| compound | symmetry | system | theory | remark | defect formation energy [eV] |
|---|---|---|---|---|---|
| In₃As₂Sb | P1 | neutral vacancy on the In sublattice (V_{In}) (site 1 of 6), 24-atom cell, chemical potentials of the pure elements | BLYP | doubtful: it includes the strain energy of another functional's geometry | 1.34 |
| ZnS | R3m | neutral vacancy on the Zn sublattice (V_{Zn}) (site 1 of 4), supercell size: 32 atoms, chemical potential limit: Zn-rich | LAK | doubtful: it includes the strain energy of another functional's geometry | 4.69 |
| Si3CGe2 | P3m1 | neutral Cu interstitial, 36-atom cell, from the pure elements | DFT (PBE) | doubtful: a reported test of magnetic order or of stability may not show what is said of it | -0.67 |
| YSeH | P-6m2 | neutral Li interstitial, 24-atom cell, from the pure elements | DFT (PBEsol) | - | 0.90 |
| Nb₂GaC | P6₃/mmc | neutral vacancy on the Ga sublattice (V_{Ga}), 32-atom cell, chemical potentials of the pure elements | SevenNet-0 (machine-learned potential) | - | 1.87 |
| C14 Mg₂Y | P6₃/mmc | neutral Y-on-Mg antisite (Y_{Mg}) (site 2 of 2), supercell size: 36 atoms, chemical potential limit: Y-rich | DFT (PBE) | doubtful: it includes the strain energy of another functional's geometry | 0.50 |
| Sc₃GaC | Pm3̄m | neutral Sc-on-Ga antisite (Sc_{Ga}), 35-atom cell, chemical potentials of the pure elements | DFT-LDA | doubtful: it includes the strain energy of another functional's geometry | 3.53 |
| In3GaSe3S | P3m1 | neutral In vacancy (next to 1 In and 3 Se), 32-atom cell, from the pure elements | rVV10 | - | 2.57 |
| SnGe7 | P3m1 | neutral Ge vacancy (site 5 of 7), 32-atom cell, Sn-rich | DFT (PBE) | doubtful | 2.09 |
| HfTi₃Si₈ | Amm2 | neutral vacancy on the Ti sublattice (V_{Ti}) (site 2 of 2), 36-atom cell, chemical potentials of the pure elements | vdW-DF-C09 | doubtful: it includes the strain energy of another functional's geometry | 3.02 |
| Ag | Fm3̄m | neutral interstitial N atom (Nᵢ), 27-atom cell, chemical potentials of the pure elements | r2SCAN meta-GGA | - | 3.36 |
| B1 YSb | - | neutral vacancy on the Sb sublattice (V_{Sb}), supercell size: 32 atoms, chemical potential limit: Y-rich | vdW-DF2 | doubtful: it includes the strain energy of another functional's geometry | 0.70 |
| δ-Al₃Ni₂ | - | neutral vacancy on the Ni sublattice (V_{Ni}), supercell size: 30 atoms, chemical potential limit: Al-rich | PET-OMat-S (machine-learned potential) | - | 0.43 |
| NaSrIn₃P₄ | P4̄3m | neutral P-on-In antisite (P_{In}), 36-atom cell, chemical potentials of the pure elements | DFT (PBE) | - | 2.05 |
| AlGa₂N₃ | Imm2 | neutral vacancy on the Ga sublattice (V_{Ga}), 30-atom cell, chemical potentials of the pure elements | DFT (PBEsol) | - | 7.61 |
| SnGe3Si2N8 | Pm | neutral Si vacancy (site 1 of 2), 28-atom cell, from the pure elements | DFT (PBE) | - | 10.65 |
| Ga₄TeSeS₂ | P3m1 | neutral native Te interstitial (Teᵢ), 32-atom cell, chemical potentials of the pure elements | PBE+D4 | doubtful | 1.99 |
| InAlAsSb | Pmm2 | neutral Sb-on-Al antisite (Sb_{Al}), 32-atom cell, chemical potentials of the pure elements | DFT (PBE) | doubtful | 1.51 |
| NaBH4 | P42/nmc | neutral H vacancy, 24-atom cell, from the pure elements | DFT-LDA | doubtful: it includes the strain energy of another functional's geometry | 2.31 |
| Sb₄Se₃Te₃ | P1̄ | neutral interstitial H atom (Hᵢ), 30-atom cell, chemical potentials of the pure elements | PET-MAD-S 1.6+D3(BJ) (machine-learned potential) | - | 0.85 |
| hexagonal La₂O₃ | P3̄m1 | neutral vacancy on the O sublattice (V_{O}) (6-fold site), supercell size: 30 atoms, chemical potential limit: O-rich | DFT (PBE) | - | 6.09 |
| SiGe5N8 | I-4 | neutral Ge vacancy (site 1 of 2), 28-atom cell, from the pure elements | SevenNet-l3i5 (machine-learned potential) | - | 8.14 |
| AgCuGa₂Se₄ | I4̄ | neutral vacancy on the Ag sublattice (V_{Ag}), 32-atom cell, chemical potentials of the pure elements | MACE-MPA-0+D3(BJ) (machine-learned potential) | - | 0.16 |
| spinel MgIn2O4 | Fd-3m | neutral Mg vacancy, 28-atom cell, from the pure elements | MACE-MPA-0 (machine-learned potential) | - | 8.06 |
| In2AlP3 | P3m1 | neutral P vacancy (next to 3 Al and 1 In), 24-atom cell, from the pure elements | DFT (PBE) | doubtful | 3.37 |
| TiMoN | P31m | neutral vacancy on the N sublattice (V_{N}) (site 2 of 2), 27-atom cell, chemical potentials of the pure elements | PET-MAD-S 1.6 (machine-learned potential) | - | 3.77 |
| W₃MoGeSi₇ | Pmm2 | neutral Ge-on-W antisite (Ge_{W}) (next to 1 Ge and 9 Si), 24-atom cell, chemical potentials of the pure elements | LAK | doubtful: it includes the strain energy of another functional's geometry | 6.31 |
| Ge5Si7 | P3m1 | neutral Si vacancy (site 6 of 7), 36-atom cell, Si-rich | DFT (PBEsol) | - | 2.11 |
| TaSnSe₄ | P3̄m1 | neutral vacancy on the Se sublattice (V_{Se}) (next to 3 Ta), 24-atom cell, chemical potentials of the pure elements | PET-OMat-S (machine-learned potential) | doubtful: it includes the strain energy of another functional's geometry | 2.22 |
| Zr₂As₃Se | P4mm | neutral interstitial H atom (Hᵢ), 24-atom cell, chemical potentials of the pure elements | rVV10 | doubtful: it includes the strain energy of another functional's geometry | 1.20 |
| ilmenite-type ZnGeO₃ | R3̄ | neutral native Ge interstitial (Geᵢ), 40-atom cell, chemical potentials of the pure elements | PET-OMat-S (machine-learned potential) | - | 5.58 |
| SrCeO₃ | P3m1 | neutral vacancy on the Sr sublattice (V_{Sr}), (0001) biaxial strain ε = -1.5% (indexed on the ordered crystal's axes), 45 atoms per cell, elemental reference states | DFT (PBE) | - | 8.49 |